First-principles data

Q: What does PBEsol give for HfSnSiO<sub>6</sub> (P2) (+2% equibiaxial strain in (001))?
A: The V/N is 20.2 Å³/atom.

Q: What does SevenNet-0 (machine-learned potential) give for titanium orthosilicate (TiSiO<sub>4</sub>) (P-42<sub>1</sub>m)?
A: The single-crystal elastic constant C44 is 131.6 GPa, the Poisson's ratio (Hill) is 0.269, the longitudinal sound velocity v<sub>l</sub> (polycrystalline) is 10.06 km/s, the transverse wave speed c<sub>T</sub> in a polycrystalline solid is 5.657 km/s and the Debye temperature from elastic constants is 890.6 K.

Q: What does EAM (force field) give for AlFe<sub>2</sub>Mo (I4/mmm) ((001)-plane biaxial strain: -4.5%, cell clamped out of plane) (remark: doubtful)?
A: The total energy per atom referenced to zero strain is 63.63 meV/atom and the mean in-plane stress (negative in compression) is -18.55 GPa.

Task: estimate the r2SCAN result for Pb2CdSeTe2 (I4mm) (+3% biaxial strain in the (001) plane, other dimensions held) (remark: doubtful).
Answer: density of states within about 0.2 eV of the Fermi energy 0.028 states/eV per atom

Q: What does PBEsol give for GaSnB2 (R-3m) (at 7.5 GPa)?
A: The density of states within about 0.2 eV of the Fermi energy is 0.372 states/eV per atom and the avg. Fermi velocity v<sub>F</sub> is 11.83 10⁵ m/s.

Q: What does PBEsol give for CuInSe2 (P3m1) (+1% biaxial strain in the (0001) plane)?
A: The perpendicular strain ε<sub>⊥</sub> along the (0001) normal is -0.631 %.

Q: What does PBEsol give for ZnHgSTe (R3m)?
A: The formation energy from the elements is -0.27 eV per atom.

Q: What does PET-OMat-S (machine-learned potential) give for Al<sub>10</sub>MoNb (P312) (remark: without LO-TO splitting)?
A: The highest phonon wavenumber at q = 0 (without LO–TO splitting) is 373 1/cm.